{"formula": "cubic Mn", "sg": "Im-3m", "xc": "DFT (r2SCAN)", "density of states N(E) averaged over approximately EF ± 0.2 eV [states/eV per atom]": 1.965, "mean magnitude of the group velocity on the Fermi surface [10⁵ m/s]": 2.357, "DOS spin polarization near EF [%]": 78.01, "largest local magnetic moment (spin contribution) [Bohr magnetons]": 1.219, "measured": "Mn (α (A12), I-43m): ordered moment = 0.5 μB (for Mn, 24g2 site)"}
{"formula": "tetragonal Hf₂Si₂PI", "sg": "P4mm", "case": "uniaxial [001] strain of -2%", "xc": "AM05", "density of states N(E) averaged over approximately EF ± 0.2 eV [states/eV per atom]": 0.201}
{"formula": "SnGe", "sg": "P63/mmc", "xc": "DFT (r2SCAN)", "remark": "doubtful", "density of states N(E) averaged over approximately EF ± 0.2 eV [states/eV per atom]": 0.442}
{"formula": "tetragonal LuAuSSe", "sg": "I4₁md", "xc": "r2SCAN+D3(BJ)", "density of states N(E) averaged over approximately EF ± 0.2 eV [states/eV per atom]": 0.195}
{"formula": "hcp Ca", "xc": "DFT (LDA)", "density of states N(E) averaged over approximately EF ± 0.2 eV [states/eV per atom]": 1.202, "mean magnitude of the group velocity on the Fermi surface [10⁵ m/s]": 2.941, "energy difference ΔE with respect to the I4/mmm phase [meV per atom]": -12.50}
{"formula": "trigonal ReNbTe₄", "sg": "P3m1", "xc": "RPBE", "density of states N(E) averaged over approximately EF ± 0.2 eV [states/eV per atom]": 0.707, "DOS spin polarization near EF [%]": 31.23, "largest local magnetic moment (spin contribution) [Bohr magnetons]": 0.956}
{"formula": "orthorhombic IrPt₂", "sg": "Immm", "xc": "DFT (LDA)", "remark": "doubtful: the average over energy may be far from the value at the Fermi level itself, and can even change the other way", "density of states N(E) averaged over approximately EF ± 0.2 eV [states/eV per atom]": 1.722}
{"formula": "rhombohedral Zr₅C₂N₃", "sg": "R-3m", "case": "under biaxial strain of +1.2% in the (0001) plane", "xc": "DFT (LDA)", "density of states N(E) averaged over approximately EF ± 0.2 eV [states/eV per atom]": 0.249}
{"formula": "trigonal W₂Cr", "sg": "P-3m1", "xc": "DFT-PBE", "density of states N(E) averaged over approximately EF ± 0.2 eV [states/eV per atom]": 0.909}
{"formula": "orthorhombic Ti₂TaHfSi₄", "sg": "Pmmm", "case": "under biaxial strain of +1% in the (001) plane", "xc": "DFT-PBE", "density of states N(E) averaged over approximately EF ± 0.2 eV [states/eV per atom]": 0.583, "strain energy per atom [meV per atom]": 1.323, "half-trace of the in-plane stress tensor (compression negative) [GPa]": 1.450}
{"formula": "trigonal MoVS₃Se", "sg": "P3m1", "case": "uniaxial [1-100] strain of +1.5%", "xc": "optB88-vdW", "density of states N(E) averaged over approximately EF ± 0.2 eV [states/eV per atom]": 0.259, "DOS spin polarization near EF [%]": -34.46, "largest local magnetic moment (spin contribution) [Bohr magnetons]": 0.763}
{"formula": "B2 TiRu", "sg": "Pm-3m", "xc": "DFT-PBE", "density of states N(E) averaged over approximately EF ± 0.2 eV [states/eV per atom]": 0.266, "mean magnitude of the group velocity on the Fermi surface [10⁵ m/s]": 6.598}
{"formula": "β-tin-type InSb", "case": "under biaxial strain of +0.5% in the (001) plane", "xc": "DFT (r2SCAN)", "density of states N(E) averaged over approximately EF ± 0.2 eV [states/eV per atom]": 0.389, "mean magnitude of the group velocity on the Fermi surface [10⁵ m/s]": 12.56, "strain energy per atom [meV per atom]": 0.473, "half-trace of the in-plane stress tensor (compression negative) [GPa]": 0.489}
{"formula": "rhombohedral IrNiSi₄", "sg": "R-3m", "case": "at p = 2.5 GPa", "xc": "LAK", "density of states N(E) averaged over approximately EF ± 0.2 eV [states/eV per atom]": 0.176}
{"formula": "Zn2PH", "sg": "P-6m2", "case": "at 4 GPa", "xc": "DFT (LDA)", "density of states N(E) averaged over approximately EF ± 0.2 eV [states/eV per atom]": 0.082}
{"formula": "Ge2VSbTe5", "sg": "P3m1", "xc": "DFT (LDA)", "density of states N(E) averaged over approximately EF ± 0.2 eV [states/eV per atom]": 0.452, "DOS spin polarization near EF [%]": 91.21, "largest local magnetic moment (spin contribution) [Bohr magnetons]": 2.081}
{"formula": "rhombohedral NbMoCSi", "sg": "R3m", "case": "-3.6% (11-20) biaxial strain, out-of-plane dimension fixed", "xc": "DFT-PBEsol", "density of states N(E) averaged over approximately EF ± 0.2 eV [states/eV per atom]": 0.798, "mean magnitude of the group velocity on the Fermi surface [10⁵ m/s]": 3.731, "strain energy per atom [meV per atom]": 57.57, "half-trace of the in-plane stress tensor (compression negative) [GPa]": -20.87}
{"formula": "orthorhombic GeIn₂S₂Te₂", "sg": "Imm2", "xc": "DFT-PBE", "density of states N(E) averaged over approximately EF ± 0.2 eV [states/eV per atom]": 0.233}
{"formula": "cubic NbNiSi", "sg": "F-43m", "case": "under biaxial strain of -2.25% in the (111) plane", "xc": "LDA (VWN)", "density of states N(E) averaged over approximately EF ± 0.2 eV [states/eV per atom]": 0.882, "mean magnitude of the group velocity on the Fermi surface [10⁵ m/s]": 3.221}
{"formula": "Ni3Sn2Bi2", "sg": "C2/m", "case": "+1.5% biaxial strain in the (001) plane", "xc": "DFT-PBEsol", "density of states N(E) averaged over approximately EF ± 0.2 eV [states/eV per atom]": 0.469, "strain energy per atom [meV per atom]": 3.590, "half-trace of the in-plane stress tensor (compression negative) [GPa]": 2.043}
{"formula": "monoclinic Pt₂GeSi", "sg": "P2₁/m", "case": "under biaxial strain of +3% in the (010) plane", "xc": "MS2", "density of states N(E) averaged over approximately EF ± 0.2 eV [states/eV per atom]": 0.272}
{"formula": "monoclinic TiMoH", "sg": "Cm", "case": "-2.4% (100) biaxial strain, out-of-plane dimension fixed", "xc": "DFT-PBE", "density of states N(E) averaged over approximately EF ± 0.2 eV [states/eV per atom]": 0.721, "mean magnitude of the group velocity on the Fermi surface [10⁵ m/s]": 3.527, "strain energy per atom [meV per atom]": 18.80, "half-trace of the in-plane stress tensor (compression negative) [GPa]": -10.44}
{"formula": "MoSiC2", "sg": "P-4m2", "xc": "DFT-PBE", "density of states N(E) averaged over approximately EF ± 0.2 eV [states/eV per atom]": 0.697, "mean magnitude of the group velocity on the Fermi surface [10⁵ m/s]": 3.727, "direction-averaged ωp [eV]": 5.280, "in-plane Drude plasma frequency [eV]": 5.518, "ωp ∥ c [eV]": 4.771, "(ρλ)_avg over directions [10⁻¹⁶ Ω m²]": 8.147}
{"formula": "Bi2FeScO6", "sg": "R3", "case": "on the lattice of Bi2FeAlO6", "xc": "DFT-PBE", "density of states N(E) averaged over approximately EF ± 0.2 eV [states/eV per atom]": 0.949, "DOS spin polarization near EF [%]": -24.91}